{"compound": "the gas-phase dissociative ionization e⁻ + C3F8 → C2F5 + CF3⁺ + 2 e⁻", "system": "parent molecule: octafluoropropane", "method": "ωB97M-V//ωB97X-D3(BJ)", "reaction threshold energy from thermochemistry at 0 K [eV]": 12.92}
{"compound": "reaction Co(CH2CHCH2)(CO)3(g) + 2 SiH4(g) → CoSi2(s) + 3/2 C2H2(g) + 3 CO(g) + 5 H2(g)", "method": "ωB97M-V with measured sublimation enthalpies and rev-vdW-DF2's formation energy of the solid", "remark": "this method missed its lab check", "298 K reaction enthalpy [eV]": 1.38}
{"compound": "Mo substituting for one Si atom at a depth of 3.0 Å in Co/Si-terminated CoSi(100)", "method": "rev-vdW-DF2", "remark": "this method missed its lab check on pure metals; the clean slab may be magnetic", "ΔE_sub (Mo from Mo(s), Si to Si(s)) [eV]": 1.96}
{"compound": "initially bare Cu(111), after adsorbing 13.7 I per nm²", "system": "reaction I(g) → I(surface), 0.66 nm² cell", "method": "rev-vdW-DF2//r²SCAN+rVV10", "remark": "r2SCAN+rVV10 missed its lab check; a rebuilt layer, which a real surface needn't reach; r2SCAN+rVV10's magnetism here may be an artefact", "avg. reaction energy, zero to current coverage [eV]": -2.06}
{"compound": "Heusler YPd₂In", "system": "r2SCAN structure", "method": "HSE06", "remark": "the lattice has imaginary phonons at 295 K in one or more functionals", "ρ₀λ figure of merit in the constant-mean-free-path approximation [×10⁻¹⁶ Ω m²]": 10.4}
{"compound": "c-silicon", "system": "Cᵢ–Fᵢ center, charge -1, Cs symmetry, local vibrational mode: the 3rd highest of 3 found about its light atoms, mainly a stretch of Si-F", "method": "PBEsol at r²SCAN's lattice", "remark": "further local modes may be missing", "harmonic vibrational frequency (64-site supercell, single k-point) [cm⁻¹]": 656}
{"compound": "elementary step AlCl₃* + RhCl₃* → AlCl₄* + RhCl₂* on Al/Rh-terminated RhAl(110)", "method": "rev-vdW-DF2", "remark": "this method missed its lab check; close to its periodic image, so may depend on the cell's size; an earlier saddle may be higher; further bonds break past the saddle", "activation energy relative to the separately adsorbed reactants [eV]": 0.00}
{"compound": "N on O's site in amorphous In-Ga oxide (In:Ga = 1:2)", "system": "at an O site originally bonded to Ga at 1.88 Å, Ga at 1.94 Å, Ga at 2.03 Å, Ga at 2.07 Å, Fermi level at the conduction band minimum, against ½N2 and ½O2", "method": "HSE06", "remark": "a learned potential made the glass; not checked against measurements, and a related check on crystals missed; a single hole may be bound too weakly; one site in one model", "energy required to form the defect in charge state 0 [eV]": 5.23}
{"compound": "Si–N bond cleavage by aqueous H₂F₃⁻ in the silicon nitride cluster model SiF₃-N(SiH₃)₂", "system": "3 further explicit waters, etchant at 1 mol/L, associative path", "method": "ωB97M-V/C-PCM//B3LYP-D4", "remark": "this method missed its lab check", "Gibbs free energy of the reactant complex relative to the separated reactants at 25 °C [kJ mol⁻¹]": 33.1, "Gibbs energy of activation Δ‡G for TS1 measured from the isolated reactants (formation of the Si-F bond, 25 °C) [kJ mol⁻¹]": 33.9, "ΔG of the first intermediate (adduct) vs. separated reactants at 25 °C [kJ mol⁻¹]": -7.9, "Gibbs free energy ΔG at 25 °C of the second transition state, in which the Si–F bond forms and hydrogen is transferred, referenced to infinitely separated reactants [kJ mol⁻¹]": 17.3, "Gibbs free energy of the second intermediate (adduct) relative to the separated reactants at 25 °C [kJ mol⁻¹]": 8.8, "free energy at 25 °C of the third activated complex (3 hydrogen transfers) with the separated reactants taken as zero [kJ mol⁻¹]": 24.7}
{"compound": "gallium zinc oxide (amorphous, 5 Ga per 1 Zn)", "system": "O vacancy (charge +1)", "method": "LAK on r²SCAN geometries", "remark": "not checked against measurements; a learned potential made the glass; such forms are almost never the stable ones; some sites may ionize in a larger cell; some sites aren't minima in HSE06", "rms width of the whole ESR spectrum from In, Ga and H hyperfine splittings (mean of 29 sites) [mT]": 99.2, "minimum standard deviation of the full EPR spectrum due to In, Ga and H hyperfine coupling among 29 sites [mT]": 40.5, "maximum standard deviation of the full EPR spectrum due to In, Ga and H hyperfine coupling among 29 sites [mT]": 176.5, "1σ dispersion across 29 sites of the root-mean-square width of the complete electron paramagnetic resonance spectrum from In, Ga and H hyperfine couplings [mT]": 38.4}
{"compound": "gaseous AlFI2⁻", "system": "doublet, anion of: fluorodiiodoaluminium", "method": "ωB97X-D3(BJ)", "ZPE [eV]": 0.106}
{"compound": "α-Al2O3", "space_group": "R-3c", "system": "C on Al's site next to a vacancy of Al, charge -2, atom: C with 3 O at 1.29 Å, part of the defect", "method": "r²SCAN ΔSCF", "remark": "such values missed their lab check; less sure, as charge may have moved towards the hole", "C 1s binding energy minus that of carbon substituting for aluminum in charge state +1 [eV]": -0.94, "final-state relaxation contribution to the C 1s BE shift (reference: C on the Al sublattice at charge +1) [eV]": 0.11}